Simulation summary

The reaction Mo(NtBu)2(NMe2)2 → Mo(NtBu)2(NMe2)* + NMe2* (Mo(NtBu)2(NMe2)2 = bis(tert-butylimido)bis(dimethylamido)molybdenum) at a full inhibitor layer of (dimethylamino)trimethylsilane (bound by SiMe3(NMe2) → SiC5H14N* + ½ H2; 2.0 per nm²) on bare W(110) (1.48 nm² cell, gas at 10 Pa) was studied in transition-state theory on rev-vdW-DF2//r2SCAN+rVV10 (remark: not checked against measurements; an unconfirmed saddle; its electronic state is in doubt; the inhibitors move aside, over an unknown barrier; with estimated vibrations), where its log10[k(250 °C)/s⁻¹] for the adsorbed precursor state reacting equals -15.2.

the reaction MoO2I2(g) + 2/3 NH3(g) → Mo(s) + 1/3 N2(g) + O2(g) + 2 HI(g) was studied in r2SCAN+rVV10//rev-vdW-DF2 (remark: this method missed its lab check, putting depositions too far uphill), where its reaction energy (electronic) equals 6.04 eV, its reaction free energy ΔG(T = 200 °C, pi = 1 bar for each gas) equals 4.76 eV, its reaction free energy ΔG(T = 300 °C, pi = 1 bar for each gas) equals 4.55 eV and its reaction free energy ΔG(T = 400 °C, pi = 1 bar for each gas) equals 4.34 eV.

Within r2SCAN + Boltzmann transport with a constant mean free path, Ba₅Al₅Pb (P6̄m2) (r²SCAN geometry) (remark: not checked against measurements) is found to have a transverse orbital magnetoresistance ratio averaged over three axes for field times mean free path of 100 T nm of 1.3 %, a transverse orbital magnetoresistance ratio averaged over three axes for field times mean free path of 1000 T nm of 31 %, an orbital contribution to the longitudinal magnetoresistance at Bλ = 100 T nm, averaged over x, y and z of 0.29 % and an orbital contribution to the longitudinal magnetoresistance at Bλ = 1000 T nm, averaged over x, y and z of 4.2 %.

A nearest-neighbor Oᵢ–Pt_{Si} pair in diamond cubic silicon (charge +1, spin 1/2, about Cs symmetry, nucleus: Si with 4 Si at 2.35 to 2.36 Å, 5.84 Å from the atom with the most spin, mean of 2 alike) was studied in DD-PBE0 on HSE06 geometries (remark: probably depends on the cell's size; the isotropic part lacks core polarization), where its isotropic hyperfine constant a(²⁹Si) equals -7.94 MHz and its axial spin-dipolar term b of the ²⁹Si A-tensor (A∥ = a_iso + 2b) equals -3.10 MHz.

Within a collision-limit estimate on PBE0-D3(BJ), the gas-phase reaction [SrEt2]2 → 2 SrEt2 (remark: not checked against measurements) is found to have a log10 of an upper bound on the high-pressure rate constant in s⁻¹ at 200 °C of -6.8, a log10 of an upper bound on the high-pressure rate constant in s⁻¹ at 300 °C of -2.4 and a log10 of an upper bound on the high-pressure rate constant in s⁻¹ at 400 °C of 0.7.

Within r2SCAN+rVV10, polar orthorhombic ZrO₂ (space group 29) with cation-site Y at 6.25% and compensating O vacancies on 1.56% of the O sublattice (epitaxially strained to the (001) plane of the polar phase at -3% biaxial strain, in its own lowest-energy orientation, single Zr₃₀Y₂O₆₃ SQS) is found to have a V/N_cation of 33.69 Å³ and an in-plane film stress, averaged over the two in-plane directions (tensile > 0) of -5.1 GPa.

Within CCSD(T)//PBE0-D3(BJ), the gas-phase reaction SiMe3Cl + H2O → SiMe3(OH) + HCl is found to have an enthalpy change of the reaction at 298 K of 8.5 kJ mol⁻¹.

The removal of one surface atom as SiBr4(g) on initially bare α-quartz SiO2(0001), closed by siloxane bridges, after adsorbing 7.0 HBr per nm² (1.44 nm² cell) was studied in HSE06//r2SCAN+rVV10 (remark: not checked against measurements; a rebuilt layer, which a real surface needn't reach; an upper bound), where its ΔE_removal at the most favorable site found, with any ligands drawn from the surface equals 0.74 eV.

Within HSE06 + Boltzmann transport with a constant mean free path, Ni2ScAl (Fm-3m) (r2SCAN structure) (remark: the same calculation in r2SCAN missed its lab check) is found to have an apparent carrier concentration from the magnitude of the mean Hall coefficient at 295 K of 4.38 ×10²² cm⁻³ and a 295 K Hall mobility per nm of MFP of 1.62 cm²/Vs.

the homogeneous gas-phase silylation step TiI₄ + SiH₄ → Ti(SiH₃)I₃ + HI was studied in transition-state theory with Eckart tunneling on ωB97M-V//ωB97X-D3(BJ) (remark: not checked against measurements), where its decadic logarithm of the fraction of reactive collisions in the infinite-pressure limit at 100 °C equals -28.3, its decadic logarithm of the fraction of reactive collisions in the infinite-pressure limit at 200 °C equals -22.8, its decadic logarithm of the fraction of reactive collisions in the infinite-pressure limit at 300 °C equals -19.2 and its decadic logarithm of the fraction of reactive collisions in the infinite-pressure limit at 400 °C equals -16.7.

the chlorine–rubidium neutral-atom pair in isolation (lowest electronic state found, head-on collision, vs. center-of-mass energy) was studied in scalar-relativistic Hartree-Fock (remark: not checked against measurements), where its internuclear separation at closest approach for E = 1 eV equals 2.047 angstrom, its internuclear separation at closest approach for E = 3 eV equals 1.949 angstrom, its internuclear separation at closest approach for E = 10 eV equals 1.727 angstrom, its internuclear separation at closest approach for E = 30 eV equals 1.411 angstrom, its internuclear separation at closest approach for E = 100 eV equals 1.074 angstrom and its internuclear separation at closest approach for E = 300 eV equals 0.793 angstrom.

An O atom (bonded to 1 Ga and 3 Zn; 2.85 Å from the defect) at an O vacancy (charge +2; the missing O was bonded to 3 In and 1 Ga; nearest metals In at 2.2 Å, Ga at 2.4 Å, In at 2.4 Å, In at 2.6 Å and Ga at 3.4 Å) in amorphous InGaZnO₄ was studied in HSE06 on r2SCAN geometries (remark: such values missed their lab check; a learned potential made the glass), where its ¹⁷O NMR quadrupolar coupling parameter C_Q equals -4.56 MHz.